First-principles data

formula  space group  system  experiment  functional  computed energy gap [eV]
W3MoS4Te4  P3m1  -3% biaxial strain in the (0001) plane, other dimensions held  -  HISS  0.00
InGa4BP6  P3m1  -  -  r2SCAN+D3(BJ)  0.44
HfPtS4  P-3m1  +2% (0001) biaxial strain, out-of-plane dimension fixed  -  r2SCAN+D3(BJ)  1.07
Ba2InO3Br  P4/nmm  under biaxial strain of +2% in the (001) plane  -  GW (G0W0 from HSE06)  3.53
ordered RaSr0.5Ca0.5Br4  C2/m  uniaxially strained by +3% along [010]  -  r²SCAN  4.57
Zr2TeSe6  C2/m  -  -  HSE  1.17
thortveitite (Sc2Si2O7)  C2/m  -  -  HSE  6.37
zinc-blende BP  F-43m  -  band gap = 2.02 eV  DFT-LDA  1.22
L12 Fe3Ga  -  +1.5% shear deformation between [001] and [110]  -  vdW-DF-cx  0.00
Sn2HfGeN4  Cm  uniaxially strained by +3% along [010]  -  HSE  1.89
Nb4N2PAs  P-6m2  -  -  HSE  0.00
ScAuGe  P6_3mc  uniaxially strained by -1% along [11-20]  -  MS-PBEl  0.00
NiAs-type MgSe  -  under biaxial strain of +3% in the (0001) plane  unstrained MgSe (zinc blende, F-43m): band gap = 4.05 eV (300 K)  WC  1.87
3R-WS2  R3m  +1.2% uniaxial strain along [1-100]  unstrained WS2 (3R, R3m): optical gap = 2.07 eV  HSE06+D3(BJ)  1.55
ordered Mg0.25Hg0.75S0.75Te0.25  Pmn2_1  -  -  TASK  1.30
VGeO4  I-4  -  -  HSE  2.76
GeV2S4Se2  P-3m1  -  -  r2SCAN+rVV10  0.00
La2Zn2GeIn  Amm2  -  -  HSE12s  0.00
RuCoNiAl3  P4mm  -  -  MS-B86bl  0.00
HfZr2B2  C2/m  -  -  HSE  0.00
ordered Sb2Te2.75S0.25  Pm  -  -  HSE06+D3(BJ)  0.72
ordered Cd0.4Zn0.6S0.8Se0.2  I-4m2  lattice fixed to that of Mg2Zn3S4Se  -  PBE0  3.12
MgRh2In  R-3m  -  -  GGA-PBEsol  0.00
TaO  R-3m  under 4 GPa  -  DFT-LDA  0.00